| formula | system | theory | remark | result |
|---|---|---|---|---|
| α-quartz (SiO2) (0001) with 9.7 geminal silanols per nm² and 5.6 per nm² of added HF | one impact of a neutral 50 eV Ar atom, normal incidence, aimed 0.1 Å from the highest Si atom, on a line passing 0.63 Å from O 3.1 Å above the top and 0.63 Å from H 2.6 Å above the top, slab at 0 K | r2SCAN molecular dynamics | not checked against measurements; the total energy wasn't well conserved; one trajectory, not a mean | kinetic energy retained by the reflected argon 1.82 eV; E_f/Ei of the scattered Ar 3.6 %; kinetic energy of the H2O (loose before the impact) ejected from the front 2.92 eV; rotational and vibrational kinetic energy of the H2O (loose before the impact) ejected from the front (as it comes clear) 0.17 eV; kinetic energy of the O2H4 (stretched, or already in pieces) (from the loose H3O and H2O) ejected from the front 1.58 eV; rotational and vibrational kinetic energy of the O2H4 (stretched, or already in pieces) (from the loose H3O and H2O) ejected from the front (as it comes clear) 2.23 eV |
| amorphous In-Ga-Zn oxide (In:Ga:Zn = 2:3:1) | O atom (bonded to 1 In and 2 Ga; 3.13 Å from the defect) at interstitial H (charge -1; as a hydroxyl; nearest metals In at 2.6 Å, Ga at 2.6 Å, In at 2.7 Å, Ga at 2.8 Å and In at 2.8 Å) | r²SCAN | not checked against measurements; a learned potential made the glass; metals trap two of the electrons, and in HSE06 such forms are almost never as stable as charge +1; includes a lasting rearrangement of the glass; without the cell's charged background, about 0.2 eV higher per unit of positive charge; with the core hole its sign may differ | initial-state O 1s core-level binding energy shift relative to the O average in the defect-free film -0.28 eV; O 1s BE shift (initial state only, same atom, defective minus pristine) -0.56 eV |
| bare (111)-oriented iridium surface | ordered monolayer of the carboxylic acid C7HF5O2 (R-COOH → RCOO* + ½ H2, R = pentafluorophenyl), molecules packed at 3.93 per nm², 2 to a cell | optB88-vdW on rev-vdW-DF2 geometries | this kind of calculation missed its lab check; such changes were mostly too negative; noisy by about 0.05 eV | work function change upon coating -0.36 eV |
| bare Ru(0001) | C atom (bonded to H, 2 C and Ru, and to Ru of the surface; one of 2 alike) of intact adsorbed Ru(EtCp)2, coverage 0.99 per nm² | RPBE ΔSCF on r2SCAN+rVV10 geometries | not checked against measurements; at best metastable, as a reacted form is lower | core-level C 1s binding-energy shift (relative to C bonded to H, 2 C and Ru in gaseous Ru(EtCp)2, a mean over 2 such atoms, after adding the adsorbate-free surface's work function) 0.02 eV |
| Pca2_1 HfO2 (111) slab in vacuum (6 cation layers) | polar axis c, with 1 × (OH⁻ added on the positive face and H⁺ added on the negative face), doped with 1 Si for Hf per 45 Å² cell, dopants in the outermost cation layer at the polarization's positive face | PBEsol on r2SCAN+rVV10 geometries | not checked against measurements; sensitive to the arrangement of H | E_vac offset change vs. undoped film (P+ face minus P− face) -0.27 eV |
| interstitial H near the interface of Al2O3 on cation-terminated In0.5Ga0.5As(001) | 0.6 Å into the amorphous Al2O3 from interface 1, the upper cation-terminated (001) face of In0.5Ga0.5As against Al2O3, bonded to 1 O at charge +1, bonded to 1 O at charge -1 | TASK | one site in one model; one charge is only metastable; the H stays a proton, with its electrons on the stack's own atoms; not converged with the cell's size; the same calculation in HSE06 missed its lab check | +1/0 trap level above the In0.5Ga0.5As valence band edge 1.51 eV |
| glassy Ga2O3 | O atom (bonded to 4 Ga at 1.92 to 2.29 Å), quenched sample no. 7, free of defects | LAK on r2SCAN geometries | such values missed their lab check; a learned potential made the glass | ¹⁷O C_Q 3.80 MHz |
| elementary step CH3OH* → CH2OH* + H* on I-covered Mo(110) with 6.2 preadsorbed I atoms per nm² | surface cell area 1.12 nm² | optB88-vdW//rev-vdW-DF2 | not checked against measurements | energy change of the surface reaction, each species adsorbed on its own 0.18 eV |